Formula & Symmetry & System & Functional & Remark & Result \\
\hline
rhombohedral AlScLa2O6 & No. 148 & - & MACE-MPA-0 (machine-learned potential) & - & single-crystal elastic constant C44 56.69 GPa; νH 0.324; aggregate compressional wave velocity VP 6.638 km s⁻¹; isotropic aggregate VS 3.391 km s⁻¹; elastic Debye temperature θD 490.7 K \\
In4Te2SeS & P3m1 & P3m1 order with 12% unlike pairs & PET-OMAD-S+D3(BJ) (machine-learned potential) & - & single-crystal elastic constant C44 10.48 GPa; ω_max(Γ) of the simulation cell 240.3 1/cm; energy difference ΔE with respect to the P3m1 arrangement having 25% dissimilar-atom pairs -0.383 meV/atom \\
tetragonal Bi2FeMnCa & No. 119 & - & PET-OMat-S (machine-learned potential) & - & single-crystal elastic constant C44 21.38 GPa; νH 0.338 \\
Sn2SSe & P4/mmm & on the lattice of Cd2SSe & DFT-PBEsol & - & single-crystal elastic constant C44 2.01 GPa \\
rhombohedral Al6GaAs6Sb & No. 160 & - & PET-OMat-S+D3(BJ) (machine-learned potential) & - & single-crystal elastic constant C44 33.23 GPa \\
trigonal Hg3Zn3Se2Te4 & No. 156 & - & PET-MAD-S 1.6 (machine-learned potential) & - & single-crystal elastic constant C44 16.61 GPa; νH 0.327; aggregate compressional wave velocity VP 3.171 km s⁻¹; isotropic aggregate VS 1.610 km s⁻¹; elastic Debye temperature θD 173.1 K \\
trigonal Zn2SeTe & No. 156 & - & PET-OMat-S (machine-learned potential) & - & single-crystal elastic constant C44 18.89 GPa; νH 0.291; aggregate compressional wave velocity VP 3.817 km s⁻¹; isotropic aggregate VS 2.072 km s⁻¹; elastic Debye temperature θD 230.6 K \\
trigonal HgCd2Mg2Se5 & No. 156 & - & PET-MAD-S 1.6 (machine-learned potential) & - & single-crystal elastic constant C44 14.58 GPa \\
trigonal In2AsSb & No. 156 & - & DFT-PBE & - & single-crystal elastic constant C44 17.41 GPa \\
In5AlP6 & P-4m2 & - & PET-MAD-S 1.6 (machine-learned potential) & - & single-crystal elastic constant C44 43.90 GPa; νH 0.290; Vickers hardness (empirical model) 4.905 GPa; aggregate compressional wave velocity VP 5.003 km s⁻¹; isotropic aggregate VS 2.719 km s⁻¹; elastic Debye temperature θD 309.7 K \\
rhombohedral TiLiC2O6 & No. 155 & - & PET-OMat-S (machine-learned potential) & - & single-crystal elastic constant C44 8.87 GPa; νH 0.321 \\
hexagonal In2BaP2 & No. 194 & - & PET-MAD-S 1.6 (machine-learned potential) & - & single-crystal elastic constant C44 30.83 GPa; νH 0.246; aggregate compressional wave velocity VP 4.300 km s⁻¹; isotropic aggregate VS 2.494 km s⁻¹; elastic Debye temperature θD 271.0 K \\
rhombohedral GeSe & R3m & - & MACE-MPA-0 (machine-learned potential) & - & single-crystal elastic constant C44 16.25 GPa; νH 0.285; aggregate compressional wave velocity VP 3.042 km s⁻¹; isotropic aggregate VS 1.667 km s⁻¹; elastic Debye temperature θD 193.1 K \\
rhombohedral Nb3N2 & No. 166 & - & SevenNet-l3i5 (machine-learned potential) & - & single-crystal elastic constant C44 73.26 GPa; νH 0.346; aggregate compressional wave velocity VP 5.936 km s⁻¹; isotropic aggregate VS 2.880 km s⁻¹; elastic Debye temperature θD 413.0 K \\
rhombohedral Cd7S4Se3 & No. 160 & - & Stillinger-Weber (force field) & - & single-crystal elastic constant C44 34.08 GPa; νH 0.238; aggregate compressional wave velocity VP 4.506 km s⁻¹; isotropic aggregate VS 2.642 km s⁻¹; elastic Debye temperature θD 294.2 K \\
tetragonal Sn2PtLu & No. 123 & - & PET-OMat-S (machine-learned potential) & - & single-crystal elastic constant C44 36.47 GPa; νH 0.363; aggregate compressional wave velocity VP 3.416 km s⁻¹; isotropic aggregate VS 1.583 km s⁻¹; elastic Debye temperature θD 190.7 K \\
rhombohedral Zn2Ca3O5 & No. 166 & - & rigid-ion Morse (force field) & - & single-crystal elastic constant C44 82.67 GPa \\
TiP-type zirconium monoarsenide & No. 194 & - & PET-OMat-S (machine-learned potential) & - & single-crystal elastic constant C44 105.3 GPa; νH 0.269; aggregate compressional wave velocity VP 5.444 km s⁻¹; isotropic aggregate VS 3.060 km s⁻¹; elastic Debye temperature θD 369.6 K \\
tetragonal Sc2O2Se & No. 119 & - & SevenNet-0 (machine-learned potential) & - & single-crystal elastic constant C44 12.28 GPa; νH 0.399 \\
trigonal Nb2Zr4C3N3 & No. 164 & - & PET-OMat-S (machine-learned potential) & - & single-crystal elastic constant C44 166.4 GPa \\
rhombohedral Ga8P3NAs4 & No. 160 & - & MACE-MPA-0 (machine-learned potential) & - & single-crystal elastic constant C44 32.92 GPa; νH 0.286; Vickers hardness (empirical model) 5.539 GPa; aggregate compressional wave velocity VP 5.066 km s⁻¹; isotropic aggregate VS 2.772 km s⁻¹; elastic Debye temperature θD 333.7 K \\
Sn2PbSi5 & P-42m & - & DFT (r2SCAN) & doubtful: differences from other cells or methods may come from unequal k-meshes, smearings or other settings & single-crystal elastic constant C44 54.41 GPa \\
rhombohedral Ga5P3As2 & No. 160 & - & GFN1-xTB (tight binding) & - & single-crystal elastic constant C44 31.98 GPa; νH 0.265; Vickers hardness (empirical model) 5.360 GPa; aggregate compressional wave velocity VP 5.106 km s⁻¹; isotropic aggregate VS 2.885 km s⁻¹; elastic Debye temperature θD 335.8 K \\
tetragonal YGaN2 & No. 123 & - & PET-MAD-S 1.6 (machine-learned potential) & - & single-crystal elastic constant C44 113.7 GPa \\